Q: What does GGA-PBEsol give for a MoSiV(101̄0) slab [P6̄2m] (11.5 Å film)?
A: The work function is 4.7 eV.

Task: estimate the r2SCAN+SOC result for a Ba₃CaMg₂(101) slab [P4/mmm] (8.2 Å film).
Answer: work function 2.6 eV

Q: What does HSEsol give for the (100) surface of TiTaCu [P4/nmm] (6.4 Å film)?
A: The work function is 3.6 eV.

Task: estimate the GGA-PBEsol result for a CoMoSi(110) slab [F4̄3m] (9.7 Å film).
Answer: work function 4.7 eV

Q: What does r²SCAN give for a (10-10) film of ScAuSn (about 8 Å thick (on the ordered crystal's own axes), with Pd for the outermost Au)?
A: The work function is 4.6 eV.

Q: What does r²SCAN give for the (001) surface of TaW5Mo6 [Immm] (20.1 Å film)?
A: The work function is 4.7 eV.

Task: estimate the r²SCAN result for the (10-10) surface of Hf6NO [R-3] (8.0 Å film).
Answer: work function 3.2 eV

Task: estimate the DFT-LDA result for the (100) surface of Pt3Pd7 [C2/m] (20.6 Å film).
Answer: work function 5.2 eV

Task: estimate the HSE result for an Ag₃W₅(010) slab [Immm] (11.3 Å film).
Answer: work function 5.0 eV

Q: What does GAM give for a MnSbTi(001) slab [P4/nmm] (12.1 Å film)?
A: The work function is 3.4 eV.

Q: What does MS-PBEl give for an IrRu(110) slab [I4₁/amd] (9.4 Å film)?
A: The work function is 4.7 eV.

Q: What does r²SCAN give for a (001)-oriented slab of AuPd₃Sn (about 9 Å thick (on the ordered crystal's own axes), with In for the outermost Sn)?
A: The work function is 4.9 eV.